First-principles data

## ZnCdO4 (P21/c, No. 14)
HSE06+BSE results
binding energy of the lowest Q = 0 exciton: 0.815 eV
E_opt (first bright exciton): 3.201 eV
refractive index n at 589 nm with electron-hole interaction: 1.992

## rock-salt CaO, shear strain of +4.5% between the [110] and [001] directions
HSE06+BSE results
binding energy of the lowest Q = 0 exciton: 0.478 eV
E_opt (first bright exciton): 5.059 eV
refractive index n at 589 nm with electron-hole interaction: 2.026
expt.: unstrained CaO (Fm-3m): refractive index = 1.83 (at 589.3 nm, 293 K)

## FrLi3S2 (P-3m1, No. 164)
HSE06+BSE results
binding energy of the lowest Q = 0 exciton: 0.885 eV
E_opt (first bright exciton): 2.973 eV
refractive index n at 589 nm with electron-hole interaction: 2.062

## NaIO3 (P63, No. 173)
HSE06+BSE results
binding energy of the lowest Q = 0 exciton: 2.081 eV
E_opt (first bright exciton): 3.620 eV
refractive index n at 589 nm with electron-hole interaction: 1.864
expt.: NaIO3 (orthorhombic, Pnma): refractive index = 1.74 (at 589 nm, greatest principal value)

## LaYO3 (P3m1, No. 156)
HSE06+BSE results
remark: doubtful
binding energy of the lowest Q = 0 exciton: 0.646 eV
E_opt (first bright exciton): 5.263 eV
refractive index n at 589 nm with electron-hole interaction: 2.198

## BeCN2 (I-42d, No. 122)
HSE06+BSE results
binding energy of the lowest Q = 0 exciton: 0.917 eV
E_opt (first bright exciton): 5.235 eV
refractive index n at 589 nm with electron-hole interaction: 2.012

## LuScCu2O4 (P-3m1, No. 164)
HSE06+BSE results
remark: doubtful
binding energy of the lowest Q = 0 exciton: 0.482 eV
E_opt (first bright exciton): 3.370 eV
refractive index n at 589 nm with electron-hole interaction: 2.447

## CaO2 (Pna21, No. 33), biaxially strained by -2% in the (001) plane
HSE06+BSE results
binding energy of the lowest Q = 0 exciton: 2.531 eV
E_opt (first bright exciton): 5.122 eV
refractive index n at 589 nm with electron-hole interaction: 1.873
expt.: unstrained CaO2 (tetragonal, I4/mmm): refractive index = 1.895 (at 589 nm)

## pyrochlore Sc2Si2O7 (Fd-3m, No. 227), external pressure of 8 GPa
HSE06+BSE results
binding energy of the lowest Q = 0 exciton: 0.801 eV
E_opt (first bright exciton): 5.209 eV
refractive index n at 589 nm with electron-hole interaction: 2.060
expt.: Sc2Si2O7 (thortveitite, C2/m) at ambient pressure: refractive index = 1.756 (single crystal, at 589 nm, least principal value)

## BaLa2SnO6 (R3), -3% uniaxial strain along [0001]
HSE06+BSE results
remark: doubtful
binding energy of the lowest Q = 0 exciton: 0.498 eV
E_opt (first bright exciton): 4.613 eV
refractive index n at 589 nm with electron-hole interaction: 2.092

## β-cristobalite-type GeO2 (I-42d, No. 122), biaxially strained by +1% in the (001) plane
G0W0+BSE results
binding energy of the lowest Q = 0 exciton: 1.160 eV
E_opt (first bright exciton): 5.931 eV
refractive index n at 589 nm with electron-hole interaction: 1.665
expt.: unstrained GeO2 (amorphous): refractive index = 1.607 (at 589 nm)

## BeO (P42/mnm)
G0W0+BSE results
binding energy of the lowest Q = 0 exciton: 0.743 eV
refractive index n at 589 nm with electron-hole interaction: 1.704
expt.: BeO (hexagonal, P63mc): refractive index = 1.719 (293 K); BeO (wurtzite, P63mc): exciton binding energy = 175 meV